DFT results

Compound	System	Theory	Remark	¹⁷O NMR quadrupolar coupling parameter C_Q [MHz]
amorphous InGaZnO4 with a low mass density of 4.75 g cm⁻³	O atom (bonded to 1 In, 1 Ga and 2 Zn; 3.89 Å from the defect) at interstitial H (charge -1; as a hydroxyl; nearest metals Ga at 2.4 Å, Zn at 2.5 Å, In at 2.5 Å, Zn at 3.0 Å and In at 3.0 Å)	LAK on r2SCAN geometries	such values missed their lab check; a learned potential made the glass; it may ionize in a larger cell; metals trap two of the electrons, and in HSE06 such forms are almost never as stable as charge +1	-2.54